DFT results

r2SCAN+D3(BJ)-ATM predicts that neutral Va_O (4-fold site) in Hg2Sb2O7 pyrochlore (44-atom supercell) has a theoretical widest gap near the Fermi level of 1.307 eV and a theoretical gap between filled and empty levels of 1.307 eV.
MS-B86bl gives the (110) surface of HgZnTe2 (space group I-42d) (d_slab = 8.9 Å) (remark: doubtful: it includes the strain energy of another functional's geometry) a surface energy of 0.13 J/m².